DFT results

hydroxylated monoclinic ZrO2(001), with 7.5 bridging OH per nm², C atom (in C9H21O3Ti; bonded to H, O and 2 C; one of 3 alike) of the adsorbed product of the step O-H* + Ti(OiPr)4 → O-Ti(OiPr)3* + iPrOH, coverage 0.93 per nm² / r2SCAN+rVV10 (remark: the product may have lower forms) / bonded C–H distance: 1.10 Å / bonded C–O distance: 1.41 Å / C-C bond distance: 1.52 Å / Δz above the uppermost heavy atom of the adsorbate-free surface: 2.8 Å
bare β-Si3N4(0001), C atom (bonded to 3 H and C; one of 2 alike) of intact adsorbed AlMe2(OiPr), coverage 0.67 per nm² / r2SCAN+rVV10 (remark: the surface is metastable, as it has a lower form; at best metastable, as a reacted form is lower) / bonded C–H distance: 1.09 Å / C-C bond distance: 1.51 Å / Δz above the uppermost heavy atom of the adsorbate-free surface: 3.0 Å
hydroxyl-covered hexagonal La2O3(0001) bearing 10.0 OH groups per square nanometer, C atom (in CH4AlO; bonded to 3 H and Al) of the adsorbed product of the step O-AlMe2* + H2O → O-AlMe(OH)* + CH4 (earlier: AlMe3 monomer binds at O-H and loses Me as CH4), θ = 0.83 nm⁻² / r2SCAN+rVV10 (remark: one of several forms of this termination; the surface is metastable, as it has a lower form; the product may have lower forms) / bonded C–H distance: 1.10 Å / bonded C–Al distance: 1.97 Å / Δz above the uppermost heavy atom of the adsorbate-free surface: 2.4 Å
p(2×2) asymmetric-dimer reconstruction of clean Ge(100), C atom (in C8H13Pt; bonded to 3 H and Pt; one of 2 alike) of reacted Pt(MeCp)Me3 (split into C8H13Pt (on Ge) and CH3 (on Ge)), θ = 0.78 nm⁻² / r2SCAN+rVV10 (remark: other products may be lower) / bonded C–H distance: 1.09 Å / bonded C–Pt distance: 2.08 Å / Δz above the uppermost heavy atom of the adsorbate-free surface: 2.4 Å
clean GaN(10-10) slab, C atom (in C2H6N; bonded to 3 H and N; one of 2 alike) of reacted SiH(NMe2)3 (split into C4H13N2Si (on Ga and N) and C2H6N (on Ga)), θ = 1.01 nm⁻² / r2SCAN+rVV10 (remark: other products may be lower) / bonded C–H distance: 1.10 Å / bonded C–N distance: 1.45 Å / Δz above the uppermost heavy atom of the adsorbate-free surface: 2.4 Å
clean m-HfO2(-111), C atom (bonded to 3 H and O) of intact adsorbed SiMe3(OMe), θ = 0.76 nm⁻² / r2SCAN+rVV10 / bonded C–H distance: 1.09 Å / bonded C–O distance: 1.45 Å / Δz above the uppermost heavy atom of the adsorbate-free surface: 1.8 Å
bare Co(0001), C atom (bonded to H, C and N; one of 2 alike) of intact adsorbed 1,3-dimethylimidazol-2-ylidene, coverage 1.19 per nm² / r2SCAN+rVV10 / bonded C–H distance: 1.08 Å / C-C bond distance: 1.35 Å / bonded C–N distance: 1.37 Å / Δz above the uppermost heavy atom of the adsorbate-free surface: 4.5 Å
α-cristobalite SiO2(101) with 4.9 Q³ silanols/nm², C atom (bonded to 3 H and C; one of 6 alike) of intact adsorbed Al(NEt2)3, θ = 0.61 nm⁻² / r2SCAN+rVV10 (remark: at best metastable, as a reacted form is lower) / bonded C–H distance: 1.09 Å / C-C bond distance: 1.53 Å / Δz above the uppermost heavy atom of the adsorbate-free surface: 4.1 Å
bare bixbyite Y2O3(111), C atom (in CHO2; bonded to H and 2 O) of reacted HCOOH (split into CHO2 (on Y) and H (on O)), coverage 0.52 per nm² / r2SCAN+rVV10 (remark: other products may be lower) / bonded C–H distance: 1.10 Å / shortest C–O bond length: 1.24 Å / longest C–O bond length: 1.28 Å / Δz above the uppermost heavy atom of the adsorbate-free surface: 1.4 Å
bare TiO2 anatase (101) surface, C atom (bonded to H, N and C; one of 2 alike) of intact adsorbed pyrrole, θ = 0.86 nm⁻² / r2SCAN+rVV10 / bonded C–H distance: 1.08 Å / bonded C–N distance: 1.37 Å / C-C bond distance: 1.37 Å / Δz above the uppermost heavy atom of the adsorbate-free surface: 2.5 Å
Ir(111) (clean surface), C atom (in C5H7O2; bonded to H and 2 C, and to Ir of the surface) of the adsorbed product of the step Cu(acac)2 → Cu(acac)* + acac*, θ = 0.98 nm⁻² / r2SCAN+rVV10 (remark: the product may have lower forms) / bonded C–H distance: 1.09 Å / C-C bond distance: 1.47 Å / d(C–Ir_surf): 2.17 Å / Δz above the uppermost heavy atom of the adsorbate-free surface: 2.3 Å
adsorbate-free cubic-phase TaN(100) with structural distortion, C atom (bonded to 3 H and C; one of 4 alike) of intact adsorbed SiH2(NEt2)2, θ = 0.65 nm⁻² / r2SCAN+rVV10 (remark: the thin slab distorts; the surface is metastable, as it has a lower form) / bonded C–H distance: 1.09 Å / C-C bond distance: 1.52 Å / Δz above the uppermost heavy atom of the adsorbate-free surface: 3.8 Å